Calculated properties

Crystal, System, Method, Remark, Result
amorphous ternary oxide containing indium and gallium in a mole ratio of 1 to 2, "O atom (bonded to 1 In and 2 Ga at 1.85 to 2.11 Å), non-defective cell, melt-quench realization 8", r2SCAN, such values missed their lab check; a learned potential made the glass, ¹⁷O quadrupolar coupling constant C_Q 4.77 MHz; EFG tensor asymmetry 0.30
amorphous ternary oxide containing indium and gallium in a mole ratio of 1 to 1, "O atom (bonded to 2 In and 1 Ga; 3.30 Å from the defect) at an O vacancy (charge +2; the missing O was bonded to 1 In and 2 Ga; nearest metals Ga at 1.8 Å, In at 1.9 Å, Ga at 2.9 Å, Ga at 3.2 Å and In at 3.7 Å)", LAK on r2SCAN geometries, such values missed their lab check; a learned potential made the glass, ¹⁷O quadrupolar coupling constant C_Q 5.38 MHz
amorphous InGaZnO4 of low density (4.75 g/cm³), "O atom (bonded to 2 Ga and 1 Zn; 3.63 Å from the defect) at an O vacancy holding two H (charge 0; as two H on metals; the missing O was bonded to 2 In, 1 Ga and 1 Zn; nearest metals In at 2.0 Å, Ga at 2.3 Å, Zn at 2.6 Å, In at 2.6 Å and Zn at 3.5 Å)", LAK on r2SCAN geometries, such values missed their lab check; a learned potential made the glass; includes a lasting rearrangement of the glass, ¹⁷O quadrupolar coupling constant C_Q 4.91 MHz
amorphous Ga-Zn oxide (Ga:Zn = 1:2), "O atom (bonded to 1 Ga and 2 Zn; 2.66 Å from the defect) at an O vacancy holding one H (charge +1; as H on metal; the missing O was bonded to 2 Ga and 1 Zn; nearest metals Ga at 2.1 Å, Zn at 2.3 Å, Ga at 2.4 Å, Ga at 3.0 Å and Zn at 3.2 Å)", r2SCAN, such values missed their lab check; a learned potential made the glass; includes a lasting rearrangement of the glass, ¹⁷O quadrupolar coupling constant C_Q 5.06 MHz; EFG tensor asymmetry 0.07
amorphous ternary oxide containing indium and zinc in a mole ratio of 1 to 1, "O atom (bonded to 2 In and 2 Zn; 3.38 Å from the defect) at interstitial H (charge -1; as H on metal; nearest metals Zn at 1.7 Å, Zn at 1.8 Å, Zn at 2.8 Å, Zn at 3.1 Å and In at 3.5 Å)", HSE06 on r2SCAN geometries, such values missed their lab check; a learned potential made the glass; usually not the lowest form at this charge, ¹⁷O quadrupolar coupling constant C_Q 2.12 MHz
amorphous In-Ga-Zn oxide (In:Ga:Zn = 1:4:1), "O atom (bonded to 3 Ga; 2.23 Å from the defect) at interstitial H (charge +1; as a hydroxyl; nearest metals Ga at 2.4 Å, Ga at 2.4 Å, Zn at 2.4 Å, Ga at 2.8 Å and Zn at 3.1 Å)", LAK on r2SCAN geometries, "such values missed their lab check; a learned potential made the glass; the sign means little, as η is near 1", ¹⁷O quadrupolar coupling constant C_Q -3.65 MHz
amorphous In-Ga oxide (In:Ga = 2:1), "O atom (bonded to 3 In; 3.30 Å from the defect) at an O vacancy (charge 0; the missing O was bonded to 1 In and 2 Ga; nearest metals Ga at 1.7 Å, Ga at 2.0 Å, In at 2.4 Å, In at 2.9 Å and Ga at 3.7 Å)", LAK on r2SCAN geometries, such values missed their lab check; a learned potential made the glass; it may ionize in a larger cell, ¹⁷O quadrupolar coupling constant C_Q 4.64 MHz
amorphous ternary oxide containing indium and zinc in a mole ratio of 1 to 5, "O atom (bonded to 1 In and 2 Zn; to 1 In and 3 Zn without the defect; 1.73 Å from the defect) at interstitial H (charge +1; as a hydroxyl; nearest metals Zn at 2.2 Å, Zn at 2.4 Å, Zn at 2.6 Å, Zn at 2.7 Å and In at 2.8 Å)", LAK on r2SCAN geometries, such values missed their lab check; a learned potential made the glass, ¹⁷O quadrupolar coupling constant C_Q 3.15 MHz
amorphous In-Zn oxide (In:Zn = 2:1), "O atom (bonded to 4 In and 1 Zn; 2.33 Å from the defect) at an O vacancy holding one H (charge -1; as H on metal; the missing O was bonded to 3 In; nearest metals In at 1.7 Å, In at 2.3 Å, In at 2.5 Å, In at 3.0 Å and In at 3.0 Å)", HSE06 on r2SCAN geometries, "such values missed their lab check; a learned potential made the glass; the structure isn't a minimum in HSE06; it may ionize in a larger cell; metals trap two of the electrons, and in HSE06 such forms are almost never as stable as charge +1", ¹⁷O quadrupolar coupling constant C_Q -2.12 MHz
amorphous ternary oxide containing gallium and zinc in a mole ratio of 1 to 1, "O atom (bonded to 1 Ga and 2 Zn; 3.06 Å from the defect) at interstitial H (charge -1; as H on metal; nearest metals Zn at 1.6 Å, Zn at 1.8 Å, Ga at 2.8 Å, Zn at 2.9 Å and Zn at 2.9 Å)", LAK on r2SCAN geometries, such values missed their lab check; a learned potential made the glass; usually not the lowest form at this charge, ¹⁷O quadrupolar coupling constant C_Q 4.13 MHz
amorphous ternary oxide containing gallium and zinc in a mole ratio of 5 to 1, "O atom (bonded to 3 Ga and 1 Zn; to 2 Ga and 1 Zn without the defect; 2.88 Å from the defect) at an O vacancy (charge +2; the missing O was bonded to 2 Ga and 1 Zn; nearest metals Zn at 2.2 Å, Ga at 2.4 Å, Ga at 2.9 Å, Zn at 3.3 Å and Ga at 3.3 Å)", r2SCAN, such values missed their lab check; a learned potential made the glass; includes a lasting rearrangement of the glass, ¹⁷O quadrupolar coupling constant C_Q 5.64 MHz; EFG tensor asymmetry 0.28
amorphous phase of In-Ga-Zn-O with 5:1:6 cation stoichiometry, "O atom (bonded to 1 In and 3 Zn; 2.99 Å from the defect) at an O vacancy holding one H (charge +1; as H on metal; the missing O was bonded to 3 In and 1 Zn; nearest metals Zn at 2.0 Å, In at 2.3 Å, In at 2.4 Å, In at 2.8 Å and In at 2.8 Å)", HSE06 on r2SCAN geometries, such values missed their lab check; a learned potential made the glass, ¹⁷O quadrupolar coupling constant C_Q 2.15 MHz
amorphous In-Ga oxide (In:Ga = 1:5), "O atom (bonded to 3 In and 1 Ga; 3.36 Å from the defect) at an O vacancy (charge 0; the missing O was bonded to 1 In and 2 Ga; nearest metals In at 1.8 Å, Ga at 1.8 Å, Ga at 3.0 Å, Ga at 3.1 Å and Ga at 3.5 Å)", LAK on r2SCAN geometries, "such values missed their lab check; a learned potential made the glass; the sign means little, as η is near 1", ¹⁷O quadrupolar coupling constant C_Q -2.23 MHz
amorphous In2O3, "O atom (bonded to 4 In at 2.07 to 2.17 Å), defect-free, quenched sample 5", HSE06 on r2SCAN geometries, such values missed their lab check; a learned potential made the glass, ¹⁷O quadrupolar coupling constant C_Q 2.29 MHz
amorphous ternary oxide containing gallium and zinc in a mole ratio of 2 to 1, "O atom (bonded to 2 Ga and 1 Zn at 1.85 to 2.00 Å) (the lower in coupling of 2 such), non-defective cell, melt-quench realization 8", HSE06 on r2SCAN geometries, "such values missed their lab check; a learned potential made the glass; the sign means little, as η is near 1", ¹⁷O quadrupolar coupling constant C_Q 5.22 MHz
amorphous phase of In-Ga-Zn-O with 2:3:1 cation stoichiometry, "O atom (bonded to 2 Ga and 2 Zn; 2.68 Å from the defect) at an O vacancy (charge 0; the missing O was bonded to 1 In and 2 Ga; nearest metals Ga at 1.6 Å, In at 1.7 Å, Ga at 2.2 Å, Zn at 2.9 Å and In at 3.1 Å)", r2SCAN, such values missed their lab check; a learned potential made the glass, ¹⁷O quadrupolar coupling constant C_Q 2.89 MHz; EFG tensor asymmetry 0.78
amorphous phase of In-Ga-Zn-O with 3:2:1 cation stoichiometry, "O atom (bonded to 2 In and 1 Ga; to 2 In and 2 Ga without the defect; 3.78 Å from the defect) at an O vacancy holding one H (charge -1; as H on metal; the missing O was bonded to 1 In, 2 Ga and 1 Zn; nearest metals Ga at 1.8 Å, Ga at 2.2 Å, In at 2.5 Å, Ga at 3.0 Å and Zn at 3.2 Å)", r2SCAN, "such values missed their lab check; a learned potential made the glass; it may ionize in a larger cell; metals trap two of the electrons, and in HSE06 such forms are almost never as stable as charge +1; includes a lasting rearrangement of the glass", ¹⁷O quadrupolar coupling constant C_Q 4.76 MHz; EFG tensor asymmetry 0.15
amorphous Ga2O3 (a-Ga2O3), "O atom (bonded to 3 Ga at 1.83 to 2.18 Å), non-defective cell, melt-quench realization 8", HSE06 on r2SCAN geometries, such values missed their lab check; a learned potential made the glass, ¹⁷O quadrupolar coupling constant C_Q 6.11 MHz
amorphous In-Ga oxide (In:Ga = 3:1), "O atom (bonded to 4 In; to 3 In without the defect; 3.65 Å from the defect) at an O vacancy with one H 3.2 Å away (charge -1; as H on metal; the missing O was bonded to 4 In; the metals nearest to the vacant site are In at 1.8 Å, In at 1.8 Å, In at 2.4 Å, In at 3.8 Å and In at 3.8 Å)", HSE06 on r2SCAN geometries, "such values missed their lab check; a learned potential made the glass; metals trap two of the electrons, and in HSE06 such forms are almost never as stable as charge +1", ¹⁷O quadrupolar coupling constant C_Q -3.97 MHz
amorphous phase of In-Ga-Zn-O with 2:1:3 cation stoichiometry, "O atom (bonded to 2 In, 1 Ga and 1 Zn; 3.12 Å from the defect) at interstitial H (charge -1; as a hydroxyl; nearest metals Zn at 2.3 Å, Zn at 2.4 Å, Zn at 2.5 Å, Zn at 2.6 Å and In at 2.8 Å)", r2SCAN, "such values missed their lab check; a learned potential made the glass; metals trap two of the electrons, and in HSE06 such forms are almost never as stable as charge +1; includes a lasting rearrangement of the glass", ¹⁷O quadrupolar coupling constant C_Q 2.60 MHz; EFG tensor asymmetry 0.23
amorphous phase of In-Ga-Zn-O with 2:1:1 cation stoichiometry, "O atom (bonded to 2 In and 1 Zn; 3.06 Å from the defect) at an O vacancy with one H 3.4 Å away (charge -1; as H on metal; the missing O was bonded to 3 In and 1 Zn; the metals nearest to the vacant site are Ga at 1.6 Å, In at 1.7 Å, In at 2.4 Å, Zn at 3.0 Å and In at 3.6 Å)", r2SCAN, "such values missed their lab check; a learned potential made the glass; metals trap two of the electrons, and in HSE06 such forms are almost never as stable as charge +1", ¹⁷O quadrupolar coupling constant C_Q 4.16 MHz; EFG tensor asymmetry 0.52
amorphous phase of In-Ga-Zn-O with 3:1:1 cation stoichiometry, "O atom (bonded to 2 In and 1 Ga; 1.89 Å from the defect) at interstitial H (charge -1; as a hydroxyl; nearest metals Zn at 2.4 Å, In at 2.6 Å, Ga at 2.6 Å, In at 2.7 Å and In at 2.9 Å)", r2SCAN, "such values missed their lab check; a learned potential made the glass; metals trap two of the electrons, and in HSE06 such forms are almost never as stable as charge +1; includes a lasting rearrangement of the glass", ¹⁷O quadrupolar coupling constant C_Q 5.60 MHz; EFG tensor asymmetry 0.43
amorphous phase of In-Ga-Zn-O with 2:1:2 cation stoichiometry, "O atom (bonded to 2 In, 1 Ga and 1 Zn; 3.36 Å from the defect) at interstitial H (charge +1; as a hydroxyl; nearest metals Ga at 2.4 Å, Zn at 2.4 Å, Ga at 2.9 Å, Zn at 3.0 Å and In at 3.3 Å)", r2SCAN, such values missed their lab check; a learned potential made the glass, ¹⁷O quadrupolar coupling constant C_Q -2.49 MHz; EFG tensor asymmetry 0.50
amorphous phase of In-Ga-Zn-O with 1:2:1 cation stoichiometry, "O atom (bonded to 1 In, 1 Ga and 1 Zn; 3.11 Å from the defect) at an O vacancy (charge 0; the missing O was bonded to 2 In and 1 Ga; nearest metals Zn at 1.5 Å, Ga at 1.8 Å, In at 2.2 Å, In at 2.4 Å and In at 3.7 Å)", HSE06 on r2SCAN geometries, such values missed their lab check; a learned potential made the glass, ¹⁷O quadrupolar coupling constant C_Q 5.64 MHz